MgTi<sub>2</sub>O<sub>4</sub> [P1] | r2SCAN+U | electron DOS effective mass: 2.4 m_0 | conduction-band effective DOS at 300 K: 9.1e+19 cm⁻³ | splitting between the lowest CB and the next like-spin CB: 0.07 eV | energy of the opposite-spin conduction band minimum above the CBM: 0.31 eV | effective mass of holes: 6.3 m_0 | hole density-of-states effective mass: 5.7 m_0
La<sub>3</sub>SbO<sub>3</sub> [C2/m] | DFT-r2SCAN | 44 component of the elastic stiffness tensor in Voigt notation: 38.6 GPa | 55 component of the elastic stiffness tensor in Voigt notation: 37.5 GPa | 66 component of the elastic stiffness tensor in Voigt notation: 33.4 GPa | 15 component of the elastic stiffness tensor in Voigt notation: 3.3 GPa | 25 component of the elastic stiffness tensor in Voigt notation: 1.6 GPa | 35 component of the elastic stiffness tensor in Voigt notation: -7.5 GPa
Bi<sub>2</sub>OSe<sub>2</sub> [P4/nmm] | HSE06 + SOC | effective mass of electrons: 0.13 m_0
La8AuGa2 [C2/m] | DFT-r2SCAN | mean atomic volume: 31 A^3/atom
YPd<sub>12</sub>In<sub>3</sub> [P4/mmm] | DFT-r2SCAN | shortest Pd–In bond length: 2.81 Å | first-neighbor distance r(Pd–Pd): 2.81 Å | shortest Y–Pd bond length: 2.85 Å
CaNi2In3 [Cmcm] | DFT-r2SCAN | ⟨q<sub>Bader</sub>⟩(Ca): 1.34 e | ⟨q<sub>Bader</sub>⟩(Ni): -0.57 e | ⟨q<sub>Bader</sub>⟩(In): -0.07 e
ScHf<sub>3</sub>Ge<sub>4</sub> [Pm] | DFT-r2SCAN | calculated band gap including spin-orbit coupling: 0.00 eV
Cs2TlInI4 [P2/m] | r2SCAN+rVV10 | electron effective mass along the b axis: 0.37 m_0 | electron effective mass along a: 0.38 m_0 | effective mass of electrons along the ab-plane normal: 1.1 m_0
ordered Ba<sub>0.5</sub>Sr<sub>0.5</sub>Sn [Cmcm] | DFT-r2SCAN (remark: metallic, and in good metals electrons carry most of the heat) | Pugh's ratio B/G: 1.44 | v<sub>l</sub>: 3.48 km/s | speed of sound (transverse waves): 2.09 km/s | Debye velocity: 2.31 km/s | T<sub>D</sub>: 206 K | minimum lattice thermal conductivity κ<sub>min</sub>: 0.38 W m-1 K-1
SrMgGa [C2/m] | DFT-r2SCAN | (ρλ)_max (worst transport axis): 32.1 ×10⁻¹⁶ Ω m²
YAg<sub>4</sub>Zn<sub>2</sub> [I4/mmm] | DFT-r2SCAN | calculated bandgap energy: 0.0 eV
Y8PtP3Te4 [R-3m] | r2SCAN+rVV10 | main component V<sub>zz</sub> of the EFG tensor at P: -0.59 ×10²¹ V/m² | quadrupole asymmetry parameter for phosphorus: 0.31
LiTlPaCl<sub>6</sub> [P-31c] | r2SCAN+rVV10 | ΔE<sub>f</sub>: -2.0 eV per atom
AlSe [P6<sub>3</sub>/mmc] | r2SCAN+rVV10 | hole eff. mass (ab plane): 3.2 m_0 | hole effective mass along c: 0.21 m_0
EuCoTeO<sub>6</sub> [P-31c] | r2SCAN+U | n(Te 5s) per atom summed over filled states: 0.7 | centroid of the occupied Te 5s PDOS (E<sub>VBM</sub> = 0): -9.46 eV | n(Te 5p) per atom summed over filled states: 1.2 | centroid of the occupied Te 5p PDOS (E<sub>VBM</sub> = 0): -5.63 eV | n(O 2p) per atom summed over filled states: 4.9 | centroid of the occupied O 2p PDOS (E<sub>VBM</sub> = 0): -2.83 eV
C<sub>16</sub>H<sub>26</sub>FeSe<sub>2</sub>Si<sub>2</sub> [P-1] | DFT-HSE06 | calculated minimum direct energy gap: 4.95 eV | calculated band gap including spin-orbit coupling: 4.88 eV